DFT results

Crystal	System	Method	Remark	Result
α-cristobalite SiO2(101) with 4.9 single silanols per nm²	band of the bend of OH bonded to Si (mixed with the motion of the slab's own bonds; Si-O stretch of OH bonded to Si; the lower in wavenumber of 2 such; 2 modes per cell) at the reacting site after the step O-H* + HfCl4 → O-HfCl3* + HCl, 1.6 nm² cell	PBEsol	not checked against measurements; the product may have lower forms; less sure, as it couples to atoms that were held	infrared intensity (per cell, field normal to the surface) 110 km/mol
aminated monoclinic HfO2(001), with 3.8 bridging NH2 and 3.8 bridging OH per nm²	band of the bend of NH bonded to two Hf and Mo (the higher in wavenumber of 2 such; one mode per cell) at the reacting site after the step N-H* + MoO2Cl2 → N-MoO2Cl* + HCl, 1.1 nm² cell	PBEsol	not checked against measurements; the product may have lower forms	infrared intensity (per cell, field normal to the surface) 19 km/mol
pristine Ir(111)	band of the umbrella of CH3 bonded to N (mixed with the antisymmetric deformation of CH3 bonded to N; 7 modes per cell) at the reacting site after the step Hf(NMe2)4 → Hf(NMe2)3* + NMe2*, slab model with a cell area of 1.0 nm²	PBEsol	not checked against measurements; the product may have lower forms	infrared intensity (per cell, field normal to the surface) 1.6 km/mol
a-InGaZnO4 with 6.9 surface OH sites per nm²	band of the Si-H stretch of SiH2 bonded to two O (the lower in wavenumber of 2 such; one mode per cell) at the reacting site after the step O-H* + O-SiH2(NHtBu)* → (O)2SiH2* + tBuNH2 (earlier: SiH2(NHtBu)2 binds at O-H and loses NHtBu as tBuNH2), slab model with a cell area of 1.2 nm²	PBEsol	not checked against measurements; one small patch, and a learned potential made the glass; the product may have lower forms	infrared intensity (per cell, field normal to the surface) 11 km/mol
Mo(110) covered by half a monolayer of O in 3-fold hollow sites with (2×1) periodicity	band of the antisymmetric Mo-O stretch of O bonded to three Mo and Si (the lower in wavenumber of 2 such; one mode per cell) at the reacting site after the step SiMe3(NMe2) → SiMe3* + NMe2*, slab model with a cell area of 1.1 nm²	rev-vdW-DF2	not checked against measurements; the product may have lower forms	infrared intensity (per cell, field normal to the surface) 0.0 km/mol
pristine Ru(0001)	band of the up-and-down vibration of H bonded to three Ru (one mode per cell) at the reacting site before the step Cl* + H* → HCl (earlier: HCl dissociates at a bond to H), slab model with a cell area of 1.0 nm²	PBEsol	not checked against measurements	infrared intensity (per cell, field normal to the surface) 0.1 km/mol
(0001) surface of β-Si3N4 bearing 6.0 NH2 and 6.0 NH per square nanometer	band of the skeletal bend at C bonded to three C and Ru (mixed with the C-C stretch of CH2 bonded to two C; antisymmetric Ru-C stretch of CH bonded to two C and Ru; the lower in wavenumber of 2 such; one mode per cell) at the reacting site after the step N-H* + Ru(EtCp)(dmpd) → N-Ru(EtCp)* + Hdmpd (dmpd = 2,4-dimethylpentadienyl), slab model with a cell area of 1.5 nm²	PBEsol	not checked against measurements; the product may have lower forms; rough, from few k-points	infrared intensity (per cell, summed over both in-plane directions) 0.5 km/mol
pristine Ge(001)(2×1)	band of the bend of GeH bonded to three Ge (2 modes per cell) at the reacting site after the step PH3(g) → PH2* + H* (at the two atoms of one dimer (bare Ge and bare Ge)), slab model with a cell area of 2.6 nm²	rev-vdW-DF2	not checked against measurements; the product may have lower forms	infrared intensity (per cell, field normal to the surface) 0.6 km/mol
H-terminated Si(001)-(2×1)	band of the rock of SiH2 bonded to two Si (mixed with the rock of GeH2 bonded to two Si; one mode per cell) at the reacting site before the step H* + H* → H2(g) (with one atom from each of two neighbouring top atoms that aren't dimerised (SiH-H and GeH-H); each site atom also has an outer H), slab model with a cell area of 2.4 nm²	PBEsol	not checked against measurements; less sure, as it couples to atoms that were held	infrared intensity (per cell, field normal to the surface) 0.1 km/mol
θ-TaN(0001), with a full layer of NH in the places of the next N	band of the bend of NH bonded to three Ta (the highest in wavenumber of 3 such; 3 modes per cell), slab model with a cell area of 0.9 nm²	PBEsol	not checked against measurements; this method's intensities are noisy here, and weak ones by twofold or more; an idealized termination	infrared intensity (per cell, field normal to the surface) 0.0 km/mol
(10-10) face of AlN whose topmost Al atoms each carry one OH and whose topmost N atoms each carry one H	band of the C-H stretch of CH3 bonded to N (the 3rd highest in wavenumber of 3 such; one mode per cell) at the reacting site after the step O-H* + Hf(NMe2)4 → O-Hf(NMe2)3* + HNMe2, slab model with a cell area of 0.9 nm²	PBEsol	not checked against measurements; the product may have lower forms	infrared intensity (per cell, field normal to the surface) 1.4 km/mol